Calculated properties

According to harmonic transition-state theory on rev-vdW-DF2, the reaction Ir(hfac)(CO)2* → Ir(CO)2* + hfac* on Ir(100) (hfac: hexafluoroacetylacetonate) (remark: this method missed its lab check on barriers; the barrier may be too low, as DFT didn't follow the whole path; it probably has a faster way to split) has a log10(k$_{1}$/s⁻¹), forward step, T = 200 °C of 2.4, a log10(k$_{1}$/s⁻¹), forward step, T = 300 °C of 4.3, a log10(k$_{1}$/s⁻¹), forward step, T = 400 °C of 5.7, a common logarithm of the rate constant of the back reaction in s⁻¹ per site, at 300 °C and unit coverages of -2.4 and a log10 of the reactive sticking coefficient at 300 °C of 0.0. According to DFT-r2SCAN, O at a vacancy trap on the Nb sublattice of Nb$_{2}$N [P$\bar{3}$1m, no. 162] (O next to 5 Nb and 2 N) has a net Bader charge of oxygen of -1.31 e and a QTAIM atomic basin volume of O of 10.0 Å^3. At the RPBE on r²SCAN+rVV10 geometries level, a shorted capacitor of wurtzite Al0.67Sc0.33N (0001) on Pt(111) and under Nb-ended NbN(111) (8 cation planes thick, ordered alloy with zigzag chains of the rarer cation, fcc Pt and rock-salt NbN strained to fit the film, abrupt single-domain model, polarized toward the top interface) (remark: not checked against measurements; the top electrode is strained by up to 5.0%; a band edge is near the Fermi level in r2SCAN+rVV10, so carriers may spill into the film) shows an out-of-plane internal field E$_{int}$ in the film (positive if parallel to the polarization) of -7.3 MV/cm. At the DFT-r2SCAN level, an O atom (bonded to 4 In; 2.49 Å from the defect) at two interstitial H from a split H2 (charge 0; as one H on metal and a hydroxyl; the metals nearest to either H are In at 1.9 Å, In at 2.1 Å, In at 2.6 Å, In at 2.6 Å and In at 3.1 Å) in amorphous In2O3 (remark: such values missed their lab check; a learned potential made the glass; includes a lasting rearrangement of the glass) shows a nuclear quadrupole coupling constant C_Q of ¹⁷O of -0.86 MHz and an asymmetry parameter η of the electric field gradient tensor of 0.67.